With transition-state theory on optB88-vdW//r²SCAN+rVV10 (no better than guessing on published processes), we obtain for the initial uptake of MoO2Cl2 after the inhibitor ethanol (100 Pa; a layer with a one-molecule gap in each cell wherever it stays) on pristine Mo(110) compared to a-Ta₂O₅ with a surface OH density of 4.7 per nm² (precursor at 10 Pa) (remark: r2SCAN+rVV10 missed its lab check on sticking probabilities; first steps on ideal surfaces, not a film's selectivity; one patch of a glass that a learned potential made; the slab has a lower form; this approach missed its lab check on selectivity; uptake on Mo(110) is rough; uptake on Ta2O5 is rough) a log10 of the uptake rate ratio of Mo(110) to Ta₂O₅ at 250 °C of 0.8.